Computed values

1. CaLaPTe(11-20) surface (#160), t_film = 15.1 Å: PBEsol electron affinity χ 3.27 eV
2. K2NaCrH6 (#225), neutral interstitial Cr (Cr_i), 30-atom supercell, referenced to the pure elements: PBEsol (remark: doubtful: the cell, or its vacuum, may be too small for this result) ΔEf 3.76 eV
3. ordered In0.2Ga0.8Sb(100) surface (#82), t_film = 19.6 Å: r2SCAN ionization energy 4.74 eV
4. V2MoSi (P42/mmc), neutral Si vacancy, 32-atom cell, from the pure elements: PET-OMat-S (machine-learned potential) ΔEf 4.74 eV
5. Hf2TaS4Se2 (P3m1): optB88-vdW electronic DOS in a window of about ±0.4 eV centered on the Fermi energy 0.262 states/eV per atom
6. Au6Ag2Ge (#65): HSE06 (remark: doubtful: it includes the strain energy of another functional's geometry) formation energy 0.04 eV/atom
7. TaCo2Al (#225), Pd substitutional on Ta (PdTa), 1-in-8 replacement: PET-OMat-S (machine-learned potential) substitutional energy 0.67 eV
8. MoTe2 (#187), As substitutional on Te (AsTe) (site 2 of 3), 2.38% As doping: HSE06 theoretical largest spacing between adjacent energy levels near the Fermi level 0.808 eV, theoretical gap between the highest occupied and lowest unoccupied levels 0.377 eV, total spin moment ms of the cell 1 μ_B, largest local magnetic moment (spin contribution) 0.221 μ_B [measured: undoped MoTe2 (phase not stated): band gap 1.0 eV (layer-type structure)]
9. NaAgO (#67), Co substitutional on Ag (CoAg), 1-in-8 replacement: r2SCAN total spin moment ms of the cell 2 μ_B, largest local magnetic moment (spin contribution) 1.810 μ_B
10. NaPoSe2 (I41/amd), (101) surface, 16.0 Å film: HSE06 (remark: doubtful: it includes the strain energy of another functional's geometry) surface energy per unit area 0.16 J/m2
11. LaRhNiP2(100) surface (#129), t_film = 8.1 Å: r2SCAN average nearest-neighbor distance 2.392 Å, slab thickness between the outermost nuclei 6.681 Å, shortest interatomic contact 2.166 Å
12. Sc2Mn2CSi2 (#139): PET-OMat-S (machine-learned potential) modulus of rigidity (Hill average) 86.29 GPa, VRH-averaged elastic modulus E 216.1 GPa, elastic stiffness constant C11 288.0 GPa, elastic stiffness constant C12 114.4 GPa, elastic stiffness constant C13 58.83 GPa, elastic stiffness constant C33 274.9 GPa
13. CrAl (#62), neutral Al-on-Cr antisite (AlCr) (next to 10 Al and 4 Cr), Al-rich case, periodic cell with 32 atoms: PBEsol (remark: doubtful) ΔEf 0.62 eV
14. Ba2Bi (I4/mmm), neutral Ba vacancy (8-fold site), 30-atom cell, Bi-rich: PBEsol ΔEf -0.88 eV
15. InBiS2, thin (100)-oriented layer, ca. 12 Å thick, in the ordered crystal's own setting, outermost S sites occupied by O: r2SCAN (remark: doubtful) work function φ 4.00 eV
16. KBaSb(10-10) surface (#194), t_film = 10.3 Å: HSE06 (remark: doubtful: it includes the strain energy of another functional's geometry) surface energy per unit area 0.80 J/m2
17. TiS2 (#141): HSE06 theoretical gap between the highest occupied and lowest unoccupied levels 0.166 eV
18. ZrW2Cr3N6 (P312): PBEsol theoretical density 10.34 g cm⁻³, average nearest-neighbor distance 2.081 Å, unit-cell edge length a 4.872 Å, length of lattice vector c 5.464 Å, mean Cr–neighbor distance (6 nearest neighbors) 2.093 Å
19. YWB4(010) surface (#55), t_film = 11.6 Å: N12-SX theoretical band gap 0.00 eV
20. Zn4Sb3PI4 (#8): LDA E_mix (ref. ZnSbI and ZnPI, both Cmcm) 2.582 meV/atom
21. CuIn3(110) surface (#11), t_film = 7.1 Å: LDA (remark: doubtful: it includes the strain energy of another functional's geometry) surface energy per unit area 0.67 J/m2
22. Mg3ZnAl3Ge2(10-10) surface (#189), t_film = 11.7 Å: HSE06 (remark: doubtful: it includes the strain energy of another functional's geometry) surface energy per unit area 0.78 J/m2
23. Nb2W, thin (001)-oriented layer, ~10 Å thick: r2SCAN work function φ 3.86 eV
24. NiPS(010) surface (#14), t_film = 8.2 Å: HSE06 work function φ 5.55 eV
25. BaPdAg (#187), Cd substitutional on Ag (CdAg), 1-in-12 replacement: r2SCAN unit-cell edge length a 4.684 Å, length of lattice vector c 4.400 Å, mean dopant-site bond length (CN = 3) 2.685 Å, relative change in volume per atom 0.553 %
26. La4SnSe3(100) surface (#139), t_film = 6.1 Å: r2SCAN electronic DOS in a window of about ±0.2 eV centered on the Fermi energy 0.546 states/eV per atom
27. RbScHgF6 (#149): HSE06 (remark: doubtful) length of lattice vector c 5.830 Å
28. TiNbCN (#12), Sn substitutional on Ti (SnTi) (next to 5 C and 1 N), 1-in-12 replacement: r2SCAN substitutional energy 6.68 eV
29. RuIr(110) surface (#141), t_film = 6.7 Å: r2SCAN average nearest-neighbor distance 2.584 Å, slab thickness between the outermost nuclei 5.152 Å, shortest interatomic contact 2.565 Å
30. Hf2ZrSiC4 (#156), neutral Hf-on-Zr antisite (HfZr), 32 atoms/cell: HSE06 avg. 1NN radial relaxation around the defect (+ outward, − inward) -0.012 Å, maximum atomic displacement in the host lattice 0.025 Å
31. Ti3Co5B2 (P4/mbm), neutral Ti vacancy (8-fold site), 40-atom cell: HSE06 electronic DOS in a window of about ±0.4 eV centered on the Fermi energy 0.299 states/eV per atom
32. YGeBi(001) surface (#63), t_film = 10.4 Å: r2SCAN+rVV10+SOC theoretical band gap 0.00 eV